Simulation summary

arsenic occupying an indium lattice site near the interface of HfO2 on In-terminated InAs(001), 3.5 Å into the InAs from interface 2, the lower cation-terminated (001) face of InAs against HfO2, at a site bonded to 4 As, Fermi level at the VBM of InAs, against grey As and tetragonal In by r2SCAN (remark: one site in one model; not checked against measurements) → formation energy (charge +2) 1.54 eV, formation energy (charge +1) 1.84 eV, formation energy (charge 0) 2.12 eV
F_i near the a-Al2O3/a-InGaZn4O7 interface, 3.7 Å into the amorphous Al2O3 from interface 1, bonded to 1 Al at charge +1, bonded to 2 Al at charge -1, Fermi level at the VBM of amorphous InGaZn4O7, against F2 molecules by HSE06 (remark: one site in one model; not checked against measurements) → formation energy (charge 0) -0.84 eV, formation energy (charge -1) -0.26 eV
COOH adsorbed on Ru(0001) precovered with 1,5-cyclooctadiene at 1.3 molecules per nm², 1.59 nm² cell, cod: 1,5-cyclooctadiene by r2SCAN+rVV10//rev-vdW-DF2 (remark: the same calculation in rev-vdW-DF2 missed its lab check on clean surfaces) → formation energy (against H2O(g), CH4(g) and H2(g)) 0.96 eV
interstitial H near the interface of orthorhombic Hf0.5Zr0.5O2(100) on amorphous Al2O3, 0.1 Å into the amorphous Al2O3 from interface 1, bonded to 1 O at charge +1, bonded to 2 Al at charge -1, Fermi level at the VBM of orthorhombic Hf0.5Zr0.5O2, against H2 molecules by HISS (remark: one site in one model; not checked against measurements) → formation energy (charge +1) -3.78 eV
N_O near the a-Al2O3/a-InGa3Zn2O8 interface, 5.2 Å into the amorphous Al2O3 from interface 1, at a site bonded to 4 Al, Fermi level at the VBM of amorphous InGa3Zn2O8, against N2 molecules and O2 molecules by HSE06 (remark: one site in one model; not converged with the cell's size; not checked against measurements) → formation energy (charge +1) 3.45 eV
V_Al near the SiO2/Al0.25Ga0.75N interface on the polar faces of Al0.25Ga0.75N, 3.1 Å into the Al0.25Ga0.75N from interface 1, the metal face, (0001), of Al0.25Ga0.75N against SiO2, at a site bonded to 4 N, Fermi level at the VBM of Al0.25Ga0.75N, against fcc Al by HISS (remark: one site in one model; includes a wider rearrangement of the stack; not converged with the cell's size; a hybrid's energy for a metal is a doubtful reference; not checked against measurements) → formation energy (charge -3) 15.85 eV
SiBr/Mo5Si3(110) (Si-terminated) by RPBE//rev-vdW-DF2 (remark: the same calculation in rev-vdW-DF2 missed its lab check) → formation energy (against SiH4(g), HBr(g) and H2(g)) -1.02 eV
O at an interstitial site near the interface between the MoS2 monolayer and its amorphous HfO2 overlayer, 0.1 Å into the monolayer MoS2 from interface 1, bonded to 1 S at charge 0, bonded to 1 H + 1 Hf at charge -2, Fermi level at the VBM of monolayer MoS2, against O2 molecules by r2SCAN+rVV10 (remark: one site in one model; the defect moves or rebonds away from this site; not checked against measurements) → formation energy (charge -2) 1.36 eV
interstitial O in amorphous Ga-Zn oxide (Ga:Zn = 1:5), at a site where it rests at charge 0 as a peroxide ion, with O bonded to Zn at 2.02 Å, Zn at 2.03 Å, Zn at 2.10 Å, and O bonded to Zn at 1.96 Å, Zn at 2.16 Å, Fermi level at the conduction band minimum, against ½O2 by HSE06 (relaxed in HSE06) (remark: a learned potential made the glass; not checked against measurements, and a related check on crystals missed; one site in one model; a lower form exists; includes a lasting rearrangement of the glass) → formation energy (charge -2) -1.32 eV
HCO adsorbed on Mo(321) precovered with 2.7 CH2CHCH2 per nm², 1.11 nm² cell by RPBE//rev-vdW-DF2 (remark: the same calculation in rev-vdW-DF2 missed its lab check on clean surfaces) → formation energy (against CH4(g), H2O(g) and H2(g)) 1.31 eV, change in adsorption energy from the clean surface (positive if weaker) 0.42 eV
AlH3Cl/Ni2Al3(10-11) (Al-terminated) by RPBE//rev-vdW-DF2 (remark: the same calculation in rev-vdW-DF2 missed its lab check) → formation energy (against Al(s), HCl(g) and H2(g)) -2.34 eV
SiH2Cl adsorbate on the Si termination of TaSi2(10-12) with an existing N(CH3)2 adlayer (3.9 N(CH3)2 nm⁻²), 1.53 nm² cell by optB88-vdW//rev-vdW-DF2 (remark: the same calculation in rev-vdW-DF2 missed its lab check on clean surfaces; the layer rearranges into a higher form than its reference, and a lower one may exist) → formation energy (against SiH4(g), HCl(g) and H2(g)) -1.10 eV, change in adsorption energy from the clean surface (positive if weaker) 0.48 eV